Within HSE06, neutral antisite Ta on the Mo sublattice (Ta(Mo)) in C3 Mo2 Ta2 (No. 2) (supercell of 28 atoms) is found to have a density of states within about 0.4 eV of the Fermi level of 0.294 states/eV per atom. Cr1 Os5 V6 (No. 71) was studied in HSE06, where its density of states within about 0.4 eV of the Fermi level equals 0.789 states/eV per atom. Within LDA, Zr substituting for Sn in δ-AuSn (P63/mmc) (1 in 16) is found to have a density of states within about 0.4 eV of the Fermi level of 0.424 states/eV per atom. Substitutional Se on the Te site (Se(Te)) in Co2 Pt1 Te4 (No. 141) (site fraction 1/16) was studied in PBEsol, where its density of states within about 0.4 eV of the Fermi level equals 0.433 states/eV per atom. Within GAM, substitutional W on the Ta site (W(Ta)) in tantalum disulfide (TaS₂) (No. 166) (site fraction 1/8) is found to have a density of states within about 0.4 eV of the Fermi level of 0.467 states/eV per atom. Substitutional Ge on the C site (Ge(C)) (site 3 of 3) in C4 O3 Ti8 (No. 12) (site fraction 1/8) was studied in HSE06, where its density of states within about 0.4 eV of the Fermi level equals 0.309 states/eV per atom. Within optB88-vdW, a neutral Cu vacancy defect (Vac(Cu)) (5-fold site) in Ag1 Cu3 Sb4 Sr2 (No. 115) (supercell of 30 atoms) is found to have a density of states within about 0.4 eV of the Fermi level of 0.359 states/eV per atom. ThSi2-type yttrium disilicide was studied in LDA, where its density of states within about 0.4 eV of the Fermi level equals 0.415 states/eV per atom. Within LDA, Co3IrAl2Ga2 (Pmmm) is found to have a density of states within about 0.4 eV of the Fermi level of 0.514 states/eV per atom and a largest spin moment on one atom of 0.001 μB. Within HSE06, a neutral Sb-on-Au antisite in AuInSb (F-43m) (48-atom cell) is found to have a density of states within about 0.4 eV of the Fermi level of 0.426 states/eV per atom. Within MVS, substitutional Nb on the U site (Nb(U)) in Ga1 Pd2 U1 (No. 62) (25% Nb substitution) is found to have a density of states within about 0.4 eV of the Fermi level of 0.733 states/eV per atom, a spin polarisation near the Fermi level of 27.72 %, a net spin moment of the cell of 8.775 μB and a largest spin moment on one atom of 2.747 μB. Within rMS-RPBEl, a neutral Hf vacancy defect (Vac(Hf)) (site 1 of 3) in C6 Hf5 Zr1 (No. 164) (supercell of 36 atoms) is found to have a density of states within about 0.4 eV of the Fermi level of 0.280 states/eV per atom. Within r2SCAN, substitutional Pb on the Mo site (Pb(Mo)) in beta-molybdenum digermanide (No. 139) (20% Pb substitution) is found to have a density of states within about 0.4 eV of the Fermi level of 0.412 states/eV per atom. Within r2SCAN, Sn substituting for Al (4-fold site) in La2ScPt4Al3 (C222) (1 in 9) is found to have a density of states within about 0.4 eV of the Fermi level of 0.669 states/eV per atom. Substitutional Sn on the Al site (Sn(Al)) in Al1 Ni2 O4 (No. 141) (site fraction 1/4) was studied in PBEsol, where its density of states within about 0.4 eV of the Fermi level equals 0.527 states/eV per atom, its spin polarisation near the Fermi level equals 60.18 %, its net spin moment of the cell equals 12.99 μB and its largest spin moment on one atom equals 1.306 μB. A neutral Te vacancy defect (Vac(Te)) (next to 6 Y) in Ca1 Te3 Y2 (No. 164) (supercell of 24 atoms) was studied in r2SCAN, where its density of states within about 0.4 eV of the Fermi level equals 0.493 states/eV per atom. Within rev-vdW-DF2, Ga1 Sr3 Zn3 (No. 2) is found to have a density of states within about 0.4 eV of the Fermi level of 0.692 states/eV per atom. Co substituting for Ni (site 1 of 2) in Hf2TiPd2Ni2Sb4 (P1) (1 in 6) was studied in r2SCAN, where its density of states within about 0.4 eV of the Fermi level equals 0.365 states/eV per atom. Within r2SCAN, neutral antisite Rh on the Ge sublattice (Rh(Ge)) (9-fold site) in Ge4 Rh6 Zr1 (No. 187) (supercell of 33 atoms) is found to have a density of states within about 0.4 eV of the Fermi level of 0.616 states/eV per atom. Within BEEF-vdW, VMoSiGe3 (Cm) is found to have a density of states within about 0.4 eV of the Fermi level of 0.373 states/eV per atom and an energy of mixing from VMoGe4 and VMoSi4 in the Cmme structure of 26.09 meV/atom. Within GAM, substitutional P on the S site (P(S)) (next to 1 Nb and 2 Ta) in Nb2 S8 Ta1 W1 (No. 25) (site fraction 1/16) is found to have a density of states within about 0.4 eV of the Fermi level of 0.538 states/eV per atom. Substitutional Co on the Nb site (Co(Nb)) in Cr3Si-type Nb₃Rh (site fraction 1/24) was studied in r2SCAN, where its density of states within about 0.4 eV of the Fermi level equals 0.864 states/eV per atom. D019 Ti3In (P63/mmc) was studied in r2SCAN+SOC, where its density of states within about 0.4 eV of the Fermi level equals 1.129 states/eV per atom. Within LDA, Co1 Fe2 Pt3 (No. 123) is found to have a density of states within about 0.4 eV of the Fermi level of 1.073 states/eV per atom, a spin polarisation near the Fermi level of -38.26 % and a largest spin moment on one atom of 2.762 μB.